With r2SCAN ΔSCF on r2SCAN+rVV10 geometries, we obtain for a surface Si atom (bonded to Cl and 3 Si, and to C of the adsorbate; 1.8 Å below the adsorbate-free surface's top heavy atom) beside intact adsorbed CH2 on (2×1)-reconstructed Si(100) surface with each dimer atom capped by one Cl (coverage = 0.85/nm2) (remark: at best metastable, as a reacted form is lower) a binding energy Eb of the silicon 2p3/2 level with respect to the vacuum level of the surface without adsorbates (calibrated to one measured line) of 105.62 eV, a ΔBE(Si 2p3/2) vs. the substrate peak of 0.70 eV, an initial-state contribution to the Si 2p3/2 core-level shift relative to the substrate peak of 0.44 eV and a final-state (screening) contribution to the Si 2p3/2 binding energy shift from the substrate line of 0.26 eV.
With HSE06 ΔSCF on r2SCAN+rVV10 geometries, we obtain for a surface Si atom (bonded to H, Si and 2 Ge; 1.6 Å below the adsorbate-free surface's top heavy atom) beside reacted SiHCl3 (split into Cl3HOSi (with OH from the slab, with no bond to the surface) and H (on Si)) on OH/H-terminated Si0.5Ge0.5(100) (OH on Si and H on Ge of each dimer, alternating sides along the row) (coverage = 0.82/nm2) (remark: its lab check passed, but had no case like this; one random arrangement of the alloy; other products may be lower) a binding energy Eb of the silicon 2p3/2 level with respect to the vacuum level of the surface without adsorbates (calibrated to one measured line) of 103.87 eV and a ΔBE(Si 2p3/2) vs. the substrate peak of 0.14 eV.